Computed values

## K₂CN₂ [C2/m], free carriers (electrons)
HSE06 + spin-orbit coupling results
Seebeck coefficient α for a doping density of 1e+18/cm³ at 900 K: -592 μV/K
Seebeck coefficient α for a doping density of 1e+19/cm³ at 900 K: -394 μV/K
Seebeck coefficient α for a doping density of 1e+20/cm³ at 900 K: -204 μV/K
Seebeck coefficient α for a doping density of 1e+21/cm³ at 900 K: -65 μV/K

## Ni₂PdF₆ [P-31m], for T = 300 K
r²SCAN+U results
frequency at 50% cumulative lattice thermal conductivity for 100 nm grains: 82 cm⁻¹
frequency at 90% cumulative lattice thermal conductivity for 100 nm grains: 178 cm⁻¹

## KTlO [C2/m], free carriers (electrons)
HSE06 + spin-orbit coupling results
Seebeck coefficient α for a doping density of 1e+18/cm³ at 600 K: -531 μV/K
Seebeck coefficient α for a doping density of 1e+19/cm³ at 600 K: -335 μV/K
Seebeck coefficient α for a doping density of 1e+20/cm³ at 600 K: -153 μV/K
Seebeck coefficient α for a doping density of 1e+21/cm³ at 600 K: -39 μV/K

## Ba₂Ti₃Se₈ [C2/m]
r²SCAN+rVV10 results
remark: has imaginary modes; without LO-TO splitting
highest Γ-point phonon frequency: 292 cm⁻¹

## La2Zr2O5S2 [I4/mmm], at 300 K
r2SCAN results
lattice contribution to the thermal conductivity: 7.6 W m⁻¹ K⁻¹
isotopically pure lattice thermal conductivity: 7.6 W m⁻¹ K⁻¹
lattice thermal conductivity of a polycrystal with 100 nm grains: 4.6 W m⁻¹ K⁻¹
lattice thermal diffusivity: 3.9 mm²/s
heat capacity at constant volume (Cv): 1.93 MJ/(m³ K)
heat-capacity-weighted anharmonic phonon linewidth as a percentage of frequency: 2.2

## Ga2Se5 [I4/m]
r²SCAN and r²SCAN+rVV10 results
static εr: 23

## CsAuS [Cmcm], holes
HSE06 + spin-orbit coupling results
maximum S²σ/τ at room temperature: 5.9 ×10¹⁰ W/(m K² s)
maximum S²σ/τ at 600 K: 18 ×10¹⁰ W/(m K² s)
maximum S²σ/τ at 900 K: 29 ×10¹⁰ W/(m K² s)

## NiPtF₆ [P-31c], for T = 600 K
r²SCAN+U results
upper cut-off frequency enclosing 50% of the integrated spectral thermal conductivity κ(ω): 58 cm⁻¹
upper cut-off frequency enclosing 90% of the integrated spectral thermal conductivity κ(ω): 167 cm⁻¹

## TlHgCl3 [Pnma]
r²SCAN and r²SCAN+rVV10 results
static εr: 17

## Ag₂MgGeS₄ [Pmn2₁]
r2SCAN results
vibrational Helmholtz free energy at 50 K: 36 meV atom⁻¹
vibrational Helmholtz free energy at 100 K: 31 meV atom⁻¹
vibrational Helmholtz free energy at 200 K: 10 meV atom⁻¹
vibrational Helmholtz free energy at 298 K: -20 meV atom⁻¹
vibrational Helmholtz free energy at 600 K: -154 meV atom⁻¹
vibrational Helmholtz free energy at 1000 K: -392 meV atom⁻¹

## protoenstatite (MgSiO₃)
r2SCAN results
energy above the convex hull: 6 meV atom⁻¹
atomization energy per atom: 6.04 eV/atom
ρ: 3.10 g/cm3
experimental value: density = 3.101 g/cm³ (protoenstatite, 298 K, X-ray diffraction)

## Pb₃GeO₅ [P2₁]
r2SCAN results
remark: signs depend on the cell's orientation
piezo coefficient d34: -8.6 pC/N
piezo coefficient d36: 4.4 pC/N

## ScPtP [Pnma]
r²SCAN + spin-orbit coupling results
remark: The undoped crystal's own electrons and holes change the coefficient by 10 μV/K or more up to 10²⁰ per cm³ at 300 K, up to 10²¹ at 600 K and up to 10²¹ at 900 K, and the second set's often at heavier doping and lower temperature too. Those values, of which some even have their sign reversed, hang on the overlap, and on giving electrons and holes the same relaxation time. r2SCAN can close a real gap. HSE06 gives these bands no gap
relaxation-time-normalized electrical conductivity of the undoped crystal at room temperature: 20 ×10¹⁸ per Ω m s
relaxation-time-normalized electrical conductivity of the undoped crystal at 600 K: 23 ×10¹⁸ per Ω m s
relaxation-time-normalized electrical conductivity of the undoped crystal at 900 K: 27 ×10¹⁸ per Ω m s

## NiSiO₃ [C2/c]
r²SCAN+U and HSE06 results
static εr: 7

## FeAlF₆ [R-3], for T = 600 K
r²SCAN+U results
frequency at 50% cumulative lattice thermal conductivity for 100 nm grains: 103 cm⁻¹
frequency at 90% cumulative lattice thermal conductivity for 100 nm grains: 333 cm⁻¹

## NiCo₃F₈ [P1]
r²SCAN+U results
average vibrational frequency of the nickel atoms: 228 cm⁻¹
average vibrational frequency of the cobalt atoms: 211 cm⁻¹
average vibrational frequency of the fluorine atoms: 281 cm⁻¹

## Ba₂BeP₂ [Ibam]
r²SCAN+rVV10 results
√⟨u²⟩ per Cartesian component for Ba at 298 K: 0.108 Å
√⟨u²⟩ per Cartesian component for Be at 298 K: 0.110 Å
√⟨u²⟩ per Cartesian component for P at 298 K: 0.098 Å

## V₆O₁₃ [Fmmm]
r2SCAN results
shortest V–O distance: 1.64 Å

## SrCaSe₂ [R-3m]
r²SCAN+rVV10 and r²SCAN results
electron Fröhlich coupling constant: 1.53
Eb (electron polaron): 46 meV
m*_pol (electron): 0.54 m0
Frohlich coupling strength for holes: 1.86
stabilisation energy of the hole polaron: 56 meV
hole effective mass including the polaron correction: 0.97 m0

## Ba3Hf2Se7 [I4/mmm]
r²SCAN+rVV10 results
remark: without LO-TO splitting
highest Γ-point phonon frequency: 232 cm⁻¹

## Sc₂TiVO₆ [R3]
r²SCAN+U and HSE06 results
elastic tensor component C11: 319 GPa
elastic tensor component C12: 158 GPa
elastic tensor component C13: 124 GPa
elastic tensor component C33: 262 GPa
elastic tensor component C44: 95.8 GPa
elastic tensor component C14: -1.1 GPa

## ScAlWO₆ [P-31c]
r2SCAN results
average vibrational frequency of the scandium atoms: 243 cm⁻¹
average vibrational frequency of the aluminum atoms: 407 cm⁻¹
average vibrational frequency of the tungsten atoms: 186 cm⁻¹
average vibrational frequency of the oxygen atoms: 482 cm⁻¹

## GeTa₂O₆ [Cc]
r2SCAN results
ion-clamped dielectric constant: 5.27
ε0 − ε∞: 27.1
refractive index n: 2.29
double refraction: 0.130
R (below Eg): 0.154
electronic polarisability: 16.0 Å³ per formula unit

## MgCd₂Se₂S [Cmc2₁], holes
r²SCAN + spin-orbit coupling results
maximum S²σ/τ at room temperature: 7.0 ×10¹⁰ W/(m K² s)
maximum S²σ/τ at 600 K: 19 ×10¹⁰ W/(m K² s)
maximum S²σ/τ at 900 K: 32 ×10¹⁰ W/(m K² s)